Formula  Space group  Case  Functional  E_form [eV/atom]
BaAlSiH  P3m1  -  r2SCANh  -0.6
orthorhombic magnesium zinc oxide MgZnO₂  Pna2₁  -  GGA-PBE  -2.0
perovskite LaNiO₃  R-3c  -  r2SCAN+U+rVV10  -2.5
AgTaF6  R-3  -  r2SCAN+U  -3.0
hexagonal Sc₂TiBe₃ intermetallic  P6₃/mmc  -  r2SCAN meta-GGA  0.0
cubic Li₃Au intermetallic  Fm-3m  -  GGA-PBE  -0.4
orthorhombic manganese beryllium silicide MnBeSi  Imm2  treated as non-magnetic  r2SCAN meta-GGA  -0.1
cubic BaAs₂O₆  Fd-3m  -  r2SCAN meta-GGA  -1.8
cubic strontium rhenium oxide SrReO₃  Pm-3m  -  r2SCAN meta-GGA  -2.3
Nb3N2  R-3c  -  r2SCAN meta-GGA  -1.1
Pb3P2S8  P213  -  r2SCAN+rVV10  -0.5
BaGd2CoO5  Immm  -  GGA-PBE  -2.7
hexagonal lanthanum gallium hydride LaGa₂H  P-6m2  -  r2SCAN meta-GGA  -0.7
orthorhombic Th₃Ge₂Se₂  Fdd2  -  r2SCAN+rVV10  -1.4
triclinic FeHAs₂O₇  P1  -  r2SCAN+U  -1.4
CaMn2N2  Immm  -  r2SCAN meta-GGA  -0.8
hexagonal Na₃CuSeCl₂  P6₃/mmc  -  r2SCAN+rVV10  -1.5
tetragonal thorium nickel germanide ThNi₂Ge₂  I4/mmm  -  r2SCAN meta-GGA  -0.7
monoclinic potassium iron chromium oxide KFeCr₂O₈  C2/m  -  r2SCAN meta-GGA  -1.9
orthorhombic FeGe₂S₅  Ccc2  -  r2SCAN meta-GGA  -0.4
tetragonal Rb₂TeO₄  I-4  -  r2SCAN meta-GGA  -1.4
orthorhombic Sc₃Ni₄Si₂B₂  Immm  -  GGA-PBE  -0.7
ThNF  R-3m  -  HSE06 hybrid DFT  -3.0
orthorhombic yttrium osmium boride YOs₂B₃  Cmcm  -  r2SCAN meta-GGA  -0.5